First-principles data

1. Co⁺ + F⁻ ion-pair channel in gas-phase electron–CoF collisions: r2SCAN-D4//ωB97X-D3(BJ) (remark: not checked against measurements; a ground state's spin is unsure) thermochemical threshold at 0 K 9.39 eV
2. MeOH adsorbed on amorphous Si2N2O with 1.7 NH2, 3.4 OH and 3.4 NH per nm², coverage 0.85 per nm², intact: r2SCAN+rVV10 (remark: one small patch, and a learned potential made the glass; the surface is metastable, as it has a lower form) Bader charge on the adsorbate (net, positive for electron loss) 0.01 e, vacuum-level change caused by the adsorbate -0.29 eV
3. α-quartz SiO2 (space group P3_221), F_O–V_Si complex, charge 0, spin 1/2, about C1 symmetry, nucleus: O with 1 O at 1.45 Å and 1 Si at 1.69 Å, 2.81 Å from the atom with the most spin: HSE06 hybrid DFT oxygen-17 hyperfine interaction tensor eigenvalue closest to zero -5.30 MHz, principal component of A(¹⁷O) with the second-largest magnitude -5.41 MHz, principal component of A(¹⁷O) with the largest absolute value -12.0 MHz, core contribution to the ¹⁷O Fermi contact term 1.50 MHz
4. amorphous Ga-Zn mixed oxide with a molar Ga-to-Zn ratio of 1:5, O atom (bonded to 4 Zn; 2.76 Å from the defect) at interstitial H (charge -1; as H on metal; nearest metals Zn at 1.6 Å, Zn at 1.7 Å, Zn at 2.2 Å, Zn at 2.8 Å and Zn at 3.2 Å): r2SCAN meta-GGA (remark: such values missed their lab check; a learned potential made the glass; usually not the lowest form at this charge; includes a lasting rearrangement of the glass) NQCC C_Q for ¹⁷O 3.06 MHz, η_Q 0.56
5. zinc-blende GaAs (space group F-43m), F on As's site, charge +1, spin 1/2, about Cs symmetry, nucleus: Ga with 4 As at 2.45 to 2.46 Å, 4.04 Å from the atom with the most spin, mean of 2 alike: HSE06 hybrid DFT (remark: this charge is never the stable one; the isotropic part lacks core polarization) gallium-69 contact hyperfine constant 97.1 MHz, ⁶⁹Ga anisotropic hyperfine parameter b (A∥ = a + 2b) 5.69 MHz
6. SiMeCl3 adsorbed on Si(100)-(2×1), with one H on each dimer atom, intact molecule, surface coverage 0.85 nm^-2: ωB97M-V//r2SCAN+rVV10 (remark: not checked against measurements) adsorption energy, negative when adsorption is favourable -0.42 eV
7. gaseous S2Cl2⁺, doublet, cation of: disulfur dichloride: ωB97X-D3(BJ) d(S-Cl) 1.960 Å, separation between the sulfur atoms 1.996 Å
8. (11-20)-plane 180° domain wall of wz-Al0.417In0.583N, armchair IDB, one random alloy configuration, 240 sites: r2SCAN+rVV10 (remark: not checked against measurements) areal energy density of the domain wall 298 mJ/m², mean energy barrier for one-step propagation of a planar domain wall 285 mJ/m²
9. amorphous In-Ga-Zn oxide (In:Ga:Zn = 1:3:2), O atom (bonded to 1 In, 1 Ga and 1 Zn; 2.87 Å from the defect) at interstitial H (charge -1; as H on metal; nearest metals Zn at 1.6 Å, In at 2.1 Å, Ga at 2.4 Å, Ga at 3.1 Å and Ga at 3.2 Å): HSE06 on r2SCAN geometries (remark: such values missed their lab check; a learned potential made the glass; usually not the lowest form at this charge; includes a lasting rearrangement of the glass) NQCC C_Q for ¹⁷O 5.31 MHz
10. freestanding Hf0.5Zr0.5O2 membrane with (011) faces and 8 cation layers, derived from the polar oIII polymorph (Pca2_1), P_s along c, interleaved Hf and Zr atomic layers, double-sided H2O adsorption, 4 per side per 37 Å² cell: one-shot HSE06 on r2SCAN+rVV10 orbitals and geometries (remark: not checked against measurements; includes the effect of the field from its faces' net charge) slab energy in excess of the bulk crystal and free H2O at 0 K, divided by the total area of both surfaces -0.207 J m-2, relative energy (references: bulk monoclinic P21/c and free H2O, 0 K) 5.7 meV per cation
11. the reaction NH3* → NH2* + H* on Mo(110) precovered with 7.1 NH per nm², 1.12 nm² cell: harmonic transition-state theory on optB88-vdW//rev-vdW-DF2 (remark: the same calculation in rev-vdW-DF2 missed its lab check on clean surfaces' barriers; the layer has a lower arrangement that the search missed; counts from the reactant's rearranged layer; the search may have missed a lower arrangement of the layer; any barrier to entering the layer is left out) log10 of the reactive uptake coefficient at 300 °C, excluding site blocking by the layer -1.9
12. clean monoclinic HfO2(-111), ordered monolayer of the phosphonic acid C11H26NO3P (R-PO(OH)2 → RPO3H* + H*, R = 11-aminoundecyl, H* on a surface anion): r2SCAN+rVV10 on rev-vdW-DF2 geometries (remark: not checked against measurements; a small difference, which magnifies errors; at one density or more, a proton has passed between the heads, so the equation gives their average form; at one density or more, protons moved, so the layer isn't quite the equation's product) differential reaction energy per molecule from 2.29 to 4.58 molecules/nm² (negative = favorable) -2.9 eV
13. gas-phase reaction Hf(MeCp)2(CH3)2 + cyclo[NHSiH2NHSiH2] → Hf(cyclo[NSiH2NHSiH2])(MeCp)(CH3)2 + MeCpH, second reactant: a molecular model of a silazane ring of two Si; surface modeled: silicon nitride; MeCpH: 1-methylcyclopentadiene: ωB97M-V//ωB97X-D3(BJ) transmission coefficient κ (Eckart tunneling, highest TS, 100 °C) 3.3, transmission coefficient κ (Eckart tunneling, highest TS, 200 °C) 2, transmission coefficient κ (Eckart tunneling, highest TS, 300 °C) 1.6, transmission coefficient κ (Eckart tunneling, highest TS, 400 °C) 1.4
14. amorphous multicomponent oxide with In, Ga and Zn cations in a mole ratio of 4:2:3, In atom (bonded to 6 O; 3.75 Å from the defect) at an O vacancy (charge +2; the missing O was bonded to 1 In, 2 Ga and 1 Zn; nearest metals In at 2.2 Å, Ga at 2.2 Å, Ga at 2.4 Å, Zn at 3.1 Å and Ga at 3.2 Å): HSE06 on r2SCAN geometries (remark: such values missed their lab check, which had only other elements; a learned potential made the glass; the structure isn't a minimum in HSE06) indium-115 quadrupolar coupling C_Q 167 MHz
15. amorphous InGaZnO4 (cooled at 270 K/ps), Zn atom (neighbours O at 1.91, 1.95 and 1.96 Å; H at 1.71 Å; nearest metal Zn at 2.81 Å; 1.71 Å from the defect) at interstitial H (charge 0; as H on metal; nearest metals Zn at 1.7 Å, Zn at 1.9 Å, In at 2.7 Å, Ga at 2.9 Å and Ga at 3.1 Å): HSE06 on r2SCAN geometries (remark: a learned potential made the glass; the structure isn't a minimum in HSE06; this form is never the stable one in HSE06) s contribution to the local spin moment in the PAW sphere 0.002 electrons, spin-up minus spin-down p occupancy of the atom's PAW sphere 0.033 electrons, d-orbital spin population in the atom's PAW sphere 0.044 electrons
16. a Si dangling bond (backed by three O) near the interface of SiO2 on the polar faces of 4H-SiC, 4.6 Å into the amorphous SiO2 from interface 1, the Si face, (0001), of 4H-SiC against SiO2, total charge 0, reaction: Si• + H2 → Si-H + H: r2SCAN meta-GGA (remark: one path at one site in one model; only H's modes are counted; the same calculation in HSE06 missed its lab check) zero-point vibrational energy (ZPVE) correction to the forward barrier height, with H -0.112 eV, ΔZPE of the forward barrier for D -0.080 eV, ZPE correction to the reverse activation energy (H) -0.057 eV, ZPE correction to the reverse activation energy (D) -0.040 eV, ZPE correction to ΔE_rxn with ordinary hydrogen (protium) -0.055 eV, ZPE correction to the reaction energy (D) -0.039 eV
17. rutile TiO2 with 1 Si for Ti in 8 formula units, (110) film at -2% biaxial strain, space group C2/m, the ideal rutile cell's axes a ≤ b, single domain at 0 K and fixed strain: r2SCAN+rVV10 with PBEsol's Born charges and ε∞ (remark: this method missed its lab check; for one orientation of the dopants; undoped rutile TiO2 comes out much too soft) out-of-plane dielectric constant between fields of ±1 MV/cm 66.3, field-induced polarization perpendicular to the film at 1 MV/cm 5.78 μC cm⁻², out-of-plane energy storage density at 1 MV/cm 2.88 J/cm³
18. crystalline ScF3 (space group Pm-3m), etch reaction ScF3(s) + 2 HNMe2(g) → ScF(NMe2)2(g) + 2 HF(g): r2SCAN+rVV10 net reaction energy per atom removed 6.37 eV
19. TiN (space group Fm-3m), sheared along [-1-12] on (111), cell otherwise free to relax: GGA-PBEsol (remark: the same calculation in r2SCAN missed its lab check; in r2SCAN an instability sets in before the peak) ideal shear strength τ_max (first peak of true stress vs. strain) 32.2 GPa
20. zinc-blende InP (space group F-43m), C_P defect, charge -1, atom: In with 1 C at 2.23 Å and 3 P at 2.61 Å, 2.2 Å from the defect: r2SCAN ΔSCF (remark: such values missed their lab check, which had only other elements; one k-point can split like atoms by about 0.3 eV) In 3d core-level shift relative to the perfect crystal -0.48 eV, initial-state In 3d binding-energy shift with respect to the pristine crystal -0.51 eV, final-state relaxation contribution to the In 3d BE shift from the perfect-lattice value 0.03 eV
21. wurtzite AlN (space group P6_3mc), N_Al defect, charge -1, spin 1/2, about Cs symmetry, nucleus: Al with 4 N at 1.86 to 1.90 Å, 5.4 Å from the atom with the most spin, mean of 2 alike: PBEsol on HSE06 geometries ²⁷Al nuclear quadrupole coupling constant (NQCC) 2.09 MHz, Voronoi spin population of the atom 0.001 electrons
22. amorphous multicomponent oxide with In, Ga and Zn cations in a mole ratio of 10:1:1, In atom (bonded to 4 O; 3.52 Å from the defect) at an O vacancy (charge 0; the missing O was bonded to 3 In; nearest metals In at 1.8 Å, In at 1.8 Å, In at 3.0 Å, In at 3.2 Å and In at 3.5 Å): r2SCAN meta-GGA (remark: such values missed their lab check, which had only other elements; a learned potential made the glass) indium-115 quadrupolar coupling C_Q 169 MHz, η_Q 0.28
23. Be-Ti co-doped wurtzite GaN with 4.17% Be and 4.17% Ti on the cation sites, σ = 0, single SQS configuration, Ga44Be2Ti2N48: r2SCAN+rVV10 (remark: not checked against measurements) electromechanical coupling coefficient k_t² 1.5 %
24. the gas-phase ion-pair formation e⁻ + FeCl(CO)4 → FeCl(CO)3⁻ + CO⁺ + e⁻: B2GP-PLYP-D3(BJ)//ωB97X-D3(BJ) (remark: not checked against measurements; the double hybrid and the other functionals disagree; spin-contaminated) thermochemical threshold at 0 K 13.30 eV